Simulation summary

crystal, space group, functional, remark, formation energy referenced to the P63/mmc phases of Pd₃Cd and Pd₃Ga [meV/atom]
GaCdPd₆, P-6m2, DFT-PBEsol, doubtful: the cell and its end members may not have kept one structure, 16.42